{"compound": "non-crystalline InGaZnO4 formed by cooling at 270 kelvin per picosecond", "system": "Ga atom (bonded to 4 O; 2.67 Å from the defect) at an O vacancy (charge +2; the missing O was bonded to 1 Ga and 2 Zn; nearest metals Zn at 2.2 Å, Zn at 2.4 Å, Ga at 2.5 Å, Ga at 2.7 Å and Ga at 2.7 Å)", "method": "LAK on r2SCAN geometries", "remark": "such values missed their lab check; a learned potential made the glass; includes a lasting rearrangement of the glass", "⁷¹Ga quadrupole coupling constant (C_Q) [MHz]": -23.2}
{"compound": "aqueous reaction of H2O2 with Ge(OH)3-GeH3 (a model cluster for germanium) that oxidizes the Ge–Ge bond", "system": "3 further explicit waters, etchant at 1 mol/L, multistep oxidation", "method": "PBE0-D3(BJ)/SMD//B3LYP-D4", "remark": "this method missed its lab check; in ωB97M-V/SMD it lies below a neighboring minimum, so is no barrier from that side", "free energy of TS1 with respect to the isolated reactants at 25 °C (Ge–O formation with 2 H transfers) [kJ mol⁻¹]": 72.0}
{"compound": "N vacancy with added F near the interface of SiO2 on the polar faces of GaN", "system": "1.3 Å into the GaN from interface 1, the Ga face, (0001), of GaN against SiO2", "method": "HSE06", "remark": "one site in one model; the defect moves or rebonds away from this site; includes a wider rearrangement of the stack; its rebonding leaves an atom further out short of a bond; its depth differs with its charge; not checked against measurements", "binding energy (positive if bound) relative to interstitial F 4.9 Å into the GaN (Fermi level at mid-gap of GaN) [eV]": 3.75}
{"compound": "reaction cyclo[CH(SiH2)CHCHCHCH]* → cyclo[CH(SiH)CHCHCHCH]* + H* on Si-terminated C49-TiSi2(021) (axes a < c < b)", "method": "rev-vdW-DF2", "remark": "the saddle has no imaginary mode on a rigid slab; the surface itself rearranges; the barrier may be too low, as DFT didn't follow the whole path", "breaking Si-H bond distance at the TS [Å]": 2.23, "total net Bader charge of the adsorbed species in the TS geometry [e]": -2.58, "zero-point energy correction to the forward activation energy [eV]": -0.09}
{"compound": "Ti(C5Me5)(OMe)3 adsorbed on bare Cu(111)", "system": "coverage 0.67 per nm², intact", "method": "r2SCAN+rVV10", "shortest adsorbate–surface O–Cu distance [Å]": 2.17, "largest-magnitude change in Ti-O bond length on adsorption (signed) [Å]": 0.069, "largest-magnitude change in C-O bond length on adsorption (signed) [Å]": 0.035, "largest-magnitude change in Ti-C bond length on adsorption (signed) [Å]": 0.028}
{"compound": "diamond (carbon)", "system": "diffusion of interstitial copper, path: the lowest for long-range travel, charge 0", "method": "HSE06", "remark": "a rival form or path lies close; the same calculation in r2SCAN missed its lab check", "lowest eigenvalue of the saddle-point elastic dipole tensor relative to the orientation-averaged ground state (positive for lattice expansion) [eV]": -21.7, "middle principal value of the elastic dipole difference between the transition state and the orientational average of the ground state, positive for expansion [eV]": -13.2, "largest eigenvalue of ΔPij = Pij(saddle) − ⟨Pij(ground state)⟩ averaged over orientations (positive for lattice expansion) [eV]": 26.1}
{"compound": "germanium (100) surface, 2×1 dimer reconstruction, with one hydrogen atom on each dimer atom", "system": "reaction Ge-H* + PCl3 → Ge-Cl* + PHCl2, 1.28 nm² cell, gas at 10 Pa", "method": "transition-state theory on optB88-vdW//r2SCAN+rVV10", "remark": "r2SCAN+rVV10 missed its lab check on sticking probabilities", "log₁₀ of the net reaction rate per surface site (s⁻¹) at 150 °C, side reactions ignored": -6.7, "log₁₀ of the net reaction rate per surface site (s⁻¹) at 250 °C, side reactions ignored": -5.3, "log₁₀ of the net reaction rate per surface site (s⁻¹) at 350 °C, side reactions ignored": -4.3, "log₁₀ of the net reaction rate per surface site (s⁻¹) at 450 °C, side reactions ignored": -3.6}
{"compound": "adsorbate-free Ir(111)", "system": "Ti atom (in Cl2Ti; bonded to 2 Cl, and to 4 Ir of the surface) of the adsorbed product of the step TiCl3* → TiCl2* + Cl* (earlier: TiCl4 dissociates at its bond to Cl), coverage 0.98 per nm²", "method": "r2SCAN ΔSCF on r2SCAN+rVV10 geometries", "remark": "not checked against measurements; the product may have lower forms; less sure for a transition metal in a compound", "EB(Ti 2p3/2) + Φ(adsorbate-free surface) − EB(Ti 2p3/2 of Ti bonded to 4 Cl in gas-phase TiCl4) [eV]": -4.64, "Ti 2p3/2 BE shift due to initial-state effects, relative to Ti with bonds to 4 Cl in TiCl4 vapor, with the adsorbate-free surface's WF added [eV]": -1.32, "Ti 2p3/2 binding-energy shift due to final-state effects, relative to titanium bonded to 4 chlorine atoms in gaseous TiCl4, after adding the work function of the surface without adsorbates [eV]": -3.32}
{"compound": "N_S point defect in unsupported puckered 2D SnS", "method": "rev-vdW-DF2", "remark": "a lower bound, as the guest's own compounds aren't counted; not checked against measurements", "formation energy at q = 0 under tin-rich conditions with N2 gas as the nitrogen source [eV]": 1.76, "formation energy at q = 0 under sulfur-rich conditions with N2 gas as the nitrogen source [eV]": 2.60}
{"compound": "wurtzite Zn0.67Mg0.33O:Y with 8.33% cation-site substitution and 4.17% of cation sites vacant for charge compensation", "system": "stress-free, one quasi-random Zn26Mg16Y4O48 cell, lowest unconstrained path found for polarization reversal in 48 formula units", "method": "HSE06 on r2SCAN+rVV10 geometries", "calculated bandgap energy (at the transition state) [eV]": 3.14}
{"compound": "Au adatom on substrate-free graphene with a 5/7-ring tilt grain boundary of misorientation 21.8°", "method": "HSE06+rVV10 on r2SCAN+rVV10 geometries", "remark": "not checked against measurements", "energy barrier for passing through the monolayer from the landing site [eV]": 7.39}
{"compound": "*CH3N(CH)CCH2 → *CH3N(CH)CCH + *H on the Al/Co-terminated CoAl(110) facet", "method": "harmonic transition-state theory on optB88-vdW//rev-vdW-DF2", "remark": "the same calculation in rev-vdW-DF2 missed its lab check on barriers", "log10(k1/s⁻¹), forward step, T = 200 °C": 10.6, "log10(k1/s⁻¹), forward step, T = 300 °C": 11.1, "log10(k1/s⁻¹), forward step, T = 400 °C": 11.4, "log10 of the backward rate constant in site⁻¹ s⁻¹ at 300 °C and unit coverages": 4.6}
{"compound": "ruthenium", "space_group": "P6_3/mmc", "system": "rhenium on the ruthenium sublattice at the γus configuration for (0001) slip by 1/3[1-100]", "method": "r²SCAN", "remark": "not checked against measurements; the reference site may not be converged", "E_seg at the site nearest the fault plane, negative for binding [eV]": 0.048, "segregation energy at the lowest-energy site near the fault (negative = bound) [eV]": -0.048, "change in fault energy per 1% of sites, estimated for a dilute random solid solution [mJ/m²]": 0.9}
{"compound": "amorphous indium gallium zinc oxide with an atomic ratio of In:Ga:Zn = 4:2:3", "system": "O atom (bonded to 1 In and 2 Ga; 2.76 Å from the defect) at interstitial H (charge -1; as a hydroxyl; nearest metals Ga at 2.2 Å, Zn at 2.2 Å, Ga at 2.5 Å, Zn at 2.6 Å and In at 3.1 Å)", "method": "HSE06 on r2SCAN geometries", "remark": "such values missed their lab check; a learned potential made the glass; metals trap two of the electrons, and in HSE06 such forms are almost never as stable as charge +1; includes a lasting rearrangement of the glass", "C_Q(¹⁷O) [MHz]": 6.24}
{"compound": "a-TiO2 slab with 4.1 surface OH per nm²", "system": "reaction O-H* + TiCl4 → O-TiCl3* + HCl at a full inhibitor layer of acetic acid (bound by AcOH + OH* → C2H3O2* + H2O; 4.1 per nm²), less one molecule per cell,, 1.46 nm² cell, gas at 10 Pa", "method": "transition-state theory on ωB97M-V//r2SCAN+rVV10", "remark": "not checked against measurements; one patch of a glass that a learned potential made; with estimated vibrations", "Arrhenius activation energy of the reaction from the adsorbed state at 250 °C [eV]": 0.45, "log10 of the first-order rate constant for reaction of the adsorbed species, in s⁻¹, at 250 °C": 8.7, "decadic logarithm of the reverse reaction rate constant, k in s⁻¹, at 250 °C": 7.6, "Arrhenius activation energy for product desorption into the gas phase at 250 °C [eV]": 0.23, "log10[k_des(product) (s⁻¹)] at 250 °C": 13.0, "log10 of the probability of reaction per gas-surface collision at 250 °C": -0.9}
{"compound": "Zr(NMe2)4 adsorbed on amorphous Al2O3 with 7.2 F per nm²", "system": "coverage 0.45 per nm², intact", "method": "rev-vdW-DF2//r2SCAN+rVV10", "remark": "not checked against measurements; one small patch, and a learned potential made the glass; the surface is metastable, as it has a lower form; a bond of the surface opens", "adsorption energy, defined as E(adsorbate/surface) − E(surface) − E(free adsorbate) [eV]": -2.78}
{"compound": "regular Si-O bond near the interface of HfO2/SiO2 on Si0.75Ge0.25(001) strained to Si", "system": "0.5 Å into the amorphous SiO2 from interface 1, the upper (001) face of Si0.75Ge0.25 against SiO2, total charge 0, reaction: Si-O + H2 → Si-H + H-O", "method": "RPBE", "remark": "one path at one site in one model; may include a change elsewhere in the stack; not checked against measurements", "ETS − EFS [eV]": 0.85}
{"compound": "amorphous SiO2 slab terminated with OH at an areal density of 4.1 nm⁻²", "system": "etch step (*O)SiF3 + NH3(g) → *OH + SiF3(NH2)(g) (NH3 breaking the last Si-O back bond; once the site has reacted with 2 HF), at the Si that starts bonded to F at 1.56, F at 1.57, F at 1.57 and O at 1.60 Å, whose 1.60 Å bond breaks, 1.45 nm² cell", "method": "HSE06-D3(BJ)//r2SCAN+rVV10", "remark": "one patch of a glass that a learned potential made; one site of one small amorphous model; the surface is metastable, as it has a lower form", "bottom of the slab's unoccupied states relative to vacuum at the end of the step, with any evolved gas removed [eV]": -1.39}
{"compound": "fragmentation of gaseous IrH(PF3)2⁺ to Ir(PF3)2⁺ and a neutral H atom", "method": "ωB97M-V//ωB97X-D3(BJ)", "remark": "not checked against measurements", "0 K dissociation energy [eV]": 2.91}
{"compound": "Si32C16O48H32 supercell representing OSG (SiCOH) with one CH2 bridge per three oxygen bridges", "system": "one Xe atom, at one cell's bottleneck, in a ring of 8 Si, 1 C and 7 O atoms, centred 1.81 Å from the nearest atom of the undisturbed glass, closest contact Xe to H 2.71 Å", "method": "r2SCAN+rVV10", "remark": "the glass is a bond-switching model", "jump length across the barrier [Å]": 4.6, "max. net displacement of a matrix atom in the diffusion jump [Å]": 2.4, "single-hop migration barrier from the shallower site (coarser settings) [eV]": 0.16, "single-hop migration barrier from the deeper site (coarser settings) [eV]": 1.27}
{"compound": "gas-phase dissociative electron attachment e⁻ + MoMeF2 → MoMeF + F⁻", "method": "r2SCAN-D4//ωB97X-D3(BJ)", "remark": "not checked against measurements", "0 K thermochemical limit for the reaction [eV]": 2.16}
{"compound": "silicon", "system": "yttrium substitutional, charge -1, atom: Si with 3 Si at 2.33 to 2.34 Å and 1 Y at 2.78 Å, 2.8 Å from the defect", "method": "r2SCAN ΔSCF", "remark": "such values missed their lab check; one k-point can split like atoms by about 0.3 eV; the frozen core may make Si's shifts 10 to 20% too large", "Si 2p BE shift vs. pristine crystal [eV]": -1.07, "initial-state contribution to the Si 2p core-level shift relative to the perfect crystal [eV]": -1.05, "core-hole screening component of the silicon 2p XPS chemical shift vs. the defect-free crystal [eV]": -0.02}
{"compound": "cubic zinc-blende Al0.67Sc0.33N with 12.5% of the cations substituted by La", "system": "stress-free, one quasi-random Al26Sc16La6N48 cell", "method": "LDA", "remark": "not checked against measurements", "total energy difference with respect to the wurtzite phase [meV per formula unit]": 120.4}
{"compound": "wurtzite ZnO doped with 4.17% Ca on the cation sites", "system": "stress-free, one quasi-random Zn46Ca2O48 cell, lowest unconstrained path found for polarization reversal in 48 formula units", "method": "HSE06 on r2SCAN+rVV10 geometries", "calculated bandgap energy (at the transition state) [eV]": 2.69}